DFT results

| Formula | Symmetry | Case | Method | Remark | Result |
|---|---|---|---|---|---|
| L11 NiCu | - | (11-20) facet, 7.4 Å film | PBEsol | doubtful | net magnetization 0.21 Bohr magnetons per atom |
| Pt4SSe6Te | P3m1 | As substituting for Se (site 3 of 6), 1 in 24 | r2SCAN | - | D(E) averaged from about 0.4 eV below to about 0.4 eV above EF 0.232 states/eV per atom |